Simulation summary

platinum cluster (n = 5) on a bare theta-phase TaN(0001) substrate with an tantalum-terminated surface, without surface reaction by PBEsol (remark: the same calculation in r2SCAN+rVV10 missed its lab check) → energy of the heaped or upright form less the flat-lying form 2.55 eV
Au2 cluster on freestanding monolayer MoS2 with one in 16 top S atoms missing, without surface reaction by rev-vdW-DF2 (remark: the same calculation in r2SCAN+rVV10 missed its lab check; only one of the forms has an atom in the vacancy) → energy of the heaped or upright form less the flat-lying form -1.94 eV